At the MS0 level, LiRhSe2 (R-3m) shows a volume of 18.3 Å³/atom.

According to HSE06, Pd2In3 (P-3m1) (-2.4% equibiaxial strain in (0001)) (remark: doubtful: the k-mesh, or the interpolation on it, may be too coarse) has a strain-induced change in total energy of 10.21 meV atom⁻¹ and a mean in-plane normal stress in the tension-positive convention of -3.241 GPa.